At the HSE level, F on N's site next to Mn on Ga's site in wurtzite GaN [P63mc] (charge +1, spin 5/2, about Cs symmetry, nucleus: Mn with 3 N at 2.02 to 2.03 Å and 1 F at 2.29 Å, part of the defect and with the most spin) (remark: transition-metal guests' couplings missed their lab check; the orbital term is left out, and may be large) shows a principal ⁵⁵Mn hyperfine value (smallest in size) of -56.2 MHz, a principal ⁵⁵Mn hyperfine value (middle in size) of -56.2 MHz, a principal ⁵⁵Mn hyperfine value (largest in size) of -70.7 MHz and a core-polarization part of the isotropic ⁵⁵Mn hyperfine coupling of -225 MHz.

According to HSE, Y-site Mn in bixbyite yttrium oxide (charge -1, spin 5/2, on the Y site with 6 O at a mean 2.28 Å, about S6 symmetry, nucleus: Mn with 6 O at 2.30 Å, part of the defect and with the most spin) (remark: transition-metal guests' couplings missed their lab check; the orbital term is left out, and may be large) has a principal ⁵⁵Mn hyperfine value (smallest in size) of -158 MHz, a principal ⁵⁵Mn hyperfine value (middle in size) of -158 MHz, a principal ⁵⁵Mn hyperfine value (largest in size) of -163 MHz and a core-polarization part of the isotropic ⁵⁵Mn hyperfine coupling of -241 MHz.

At the HSE level, Mn on In's site in zinc-blende InP [F-43m] (charge -1, spin 5/2, about Td symmetry, nucleus: Mn with 4 P at 2.48 Å, part of the defect and with the most spin) (remark: transition-metal guests' couplings missed their lab check; the orbital term is left out, and may be large) shows a principal ⁵⁵Mn hyperfine value (smallest in size) of -78.5 MHz, a principal ⁵⁵Mn hyperfine value (middle in size) of -78.5 MHz, a principal ⁵⁵Mn hyperfine value (largest in size) of -78.5 MHz and a core-polarization part of the isotropic ⁵⁵Mn hyperfine coupling of -226 MHz.